{"compound": "CoRb₂Cl₅", "space_group": "P4/mmm", "method": "Boltzmann equation in r2SCAN+U", "mean phonon Γ/ω at 300 K (r2SCAN+U BTE) [%]": 9.39}
{"compound": "inverse spinel Fe₂NiO₄", "space_group": "P4₁22", "system": "temperature: 300", "method": "Boltzmann equation in r2SCAN+U", "mean phonon Γ/ω at 300 K (r2SCAN+U BTE) [%]": 1.20, "off-diagonal share of the phonon thermal conductivity at 300 K in an r2SCAN+U BTE calculation [%]": 2.56}
{"compound": "Ni₂Ge₃O₈", "space_group": "R3̄m", "system": "temperature: 300", "method": "Boltzmann equation in r2SCAN+U", "mean phonon Γ/ω at 300 K (r2SCAN+U BTE) [%]": 1.60, "off-diagonal share of the phonon thermal conductivity at 300 K in an r2SCAN+U BTE calculation [%]": 2.87}
{"compound": "VZnMg₁₄O₁₆", "space_group": "P4/mmm", "method": "Boltzmann equation in r2SCAN+U", "mean phonon Γ/ω at 300 K (r2SCAN+U BTE) [%]": 0.87}